Computed values

- Pd₂Sn₂Te₇Se (P1): GGA-PBEsol average distance between Te and its 2 nearest neighbours 2.751 Å
- TaNbWMo (F-43m): r²SCAN N(E) within ~0.2 eV of E_F 0.644 states/eV per atom, average band velocity magnitude at E_F 7.339 10⁵ m/s
- SnGeS₂Se₂ (Cm), free-standing 2D crystal, 4L: r2SCAN+D3(BJ) cleaving energy 0.33 J m-2
- Cu4ZrS4 (I-42m): GGA-PBEsol hole conductivity effective mass (directional harmonic mean) 1.577 m₀, Voigt–Reuss–Hill shear modulus 36.77 GPa, Young's modulus E in the Hill approximation 96.73 GPa, C11 140.4 GPa, C12 56.09 GPa
- TiPd7 (I4/mmm), (100) surface, 9.7 Å film: GGA-PBEsol N(E) within ~0.2 eV of E_F 0.816 states/eV per atom
- CsCuC₂ (P4₂/mmc), neutral C vacancy, 32-atom supercell: r²SCAN (remark: doubtful: differences from other cells or methods may come from unequal k-meshes, smearings or other settings) maximum spin magnetic moment on a single atom 1.065 μB
- Ta4SeS7 (Pm): mTASK (remark: doubtful: the cells may differ in a second way, such as a distortion that only some of them made, so their differences needn't come from the stated change) N(E) within ~0.4 eV of E_F 0.439 states/eV per atom
- V₈Au (I4/mmm): rev-vdW-DF2 computed electronic band gap 0.00 eV
- Y₂Pt₃AgGe₄ (P-4m2), neutral Pt vacancy (4-fold site), 30-atom supercell, elemental reference states: r²SCAN defect formation energy 1.95 eV
- ZrTa2Ir9 (P4/mmm), neutral Ir-on-Ta antisite, 24-atom cell: r²SCAN N(E) within ~0.4 eV of E_F 0.597 states/eV per atom
- AlSCl (P3m1): rev-vdW-DF2 Voigt–Reuss–Hill shear modulus 14.91 GPa, Young's modulus E in the Hill approximation 37.98 GPa, C11 88.14 GPa, C12 26.56 GPa, C13 6.48 GPa, C33 32.71 GPa
- Ca3IrSn3 (P-1): OFR2 N(E) within ~0.4 eV of E_F 0.435 states/eV per atom
- (100) Y₂Cu₂Ga surface (Immm), 6.2 Å thick: HSE N(E) within ~0.2 eV of E_F 0.631 states/eV per atom
- Sc₄CN (C2/m), neutral interstitial B, 36-atom supercell: r²SCAN largest displacement magnitude among host-lattice atoms 0.073 Å
- Co4CuNi3P4 (I-42m): r²SCAN ρ_calc 7.676 g/cm^3, average nearest-neighbour interatomic distance 2.157 Å, length of lattice vector a 4.748 Å, unit-cell parameter c 11.50 Å, average distance between Ni and its 8 nearest neighbours 2.319 Å, average distance between Cu and its 8 nearest neighbours 2.350 Å
- As₂O₃ (C2), free-standing 2D crystal, 1 monolayer: HSE06+D3 computed E_g (direct) 5.558 eV; vs expt.: bulk As2O3 (monoclinic, P21/c): band gap = 4.0 eV
- La₂ZnPtO₆ (P2₁/c), substitutional S on the O site (site 3 of 3), site fraction 1/24: HSE length of lattice vector a 5.601 Å, b lattice parameter 5.811 Å, unit-cell parameter c 9.704 Å, average distance from the dopant site to its 2 nearest neighbors 2.250 Å, lattice volume change on a per-atom basis 2.948 %
- SrCoSi (P4/nmm): GGA-PBEsol C33 37.81 GPa, C44 21.75 GPa, ν_H 0.197, polycrystalline longitudinal elastic wave velocity v_l 4.331 km s⁻¹, v_t (polycrystal) 2.662 km s⁻¹, Debye temperature Θ_D from the average sound velocity 312.6 K
- (010) Sn₂Ge₃S₂Se₃ surface (Cm), 4.0 Å thick: WC electron affinity 3.69 eV
- (100) Au₂Cu surface (Pnma), 8.3 Å thick: HSE N(E) within ~0.2 eV of E_F 0.221 states/eV per atom
- Mn₁₆SiGe (C2/m): PBEsol+DMFT largest lasting magnetic moment of any d shell in the paramagnetic regime 0.610 μB, largest instantaneous d-shell moment m_inst 2.119 μB, quasiparticle mass renormalisation 1.745
- (11-20) CsYCdBr₆ surface (P312), 7.2 Å thick: r2SCAN+SOC (remark: doubtful: it includes the strain energy of another functional's geometry) γ_surf 0.13 J m-2
- CuBi4Te7 (P-3m1), Sn substituting for Bi (site 2 of 2), 1 in 12: PBEsol+D3(BJ) N(E) within ~0.4 eV of E_F 0.485 states/eV per atom
- (001) HfZrCoAs surface (P2₁/m), 14.0 Å thick: mBEEF (remark: doubtful: it includes the strain energy of another functional's geometry) γ_surf 1.75 J m-2
- MnTi₃C₂As₂ (P3m1), substitutional N on the C site (next to 3 Mn and 3 Ti), site fraction 1/8: r2SCAN+rVV10 N(E) within ~0.4 eV of E_F 0.392 states/eV per atom, spin polarisation near the Fermi level -13.57 %, total magnetic moment per cell 8.069 μB, maximum spin magnetic moment on a single atom 2.579 μB
- Hf₃Ti₃Ge₂Si (P31m): mBEEF N(E) within ~0.4 eV of E_F 0.602 states/eV per atom
- (010) MnBiSe₂Br surface (Pnma), 8.0 Å thick: HSE (remark: not the ground state) average nearest-neighbour interatomic distance 2.600 Å, z_max − z_min of the slab's atomic positions 6.738 Å, shortest interatomic distance d_min 2.513 Å
- wolframite-type NiMoO₄ (P2/c), substitutional Fe on the Ni site, site fraction 1/4: r2SCAN+rVV10 (remark: not the ground state) total magnetic moment per cell 10 μB, maximum spin magnetic moment on a single atom 3.716 μB
- (110) Ga₃As₂Sb surface (Cmc2₁), 8.1 Å thick: DFT-LDA ionization energy 5.11 eV
- InGa₄NAs₄ (R3m), substitutional Al on the Ga site (site 1 of 4), site fraction 1/16: vdW-DF3-opt1 substitution energy -0.37 eV
- (10-10) Ba₂MgF₆ surface (P-3m1), 5.0 Å thick: HSE average nearest-neighbour interatomic distance 2.152 Å, z_max − z_min of the slab's atomic positions 3.371 Å, shortest interatomic distance d_min 1.957 Å
- Ag2BiSbSe4 (Imma): GGA-PBEsol (remark: without LO-TO splitting) highest optical phonon frequency at Γ 157 1/cm